First-principles data

Q: What does r²SCAN+rVV10 give for CsTlF3 (space group I4/m)?
A: The density is 6.18 g/cm³ and the cohesive energy is 3.64 eV/atom.